Calculated properties

compound; theory; magnetic moment [μB/atom]
rock salt AlN; r2SCAN meta-GGA; 0.0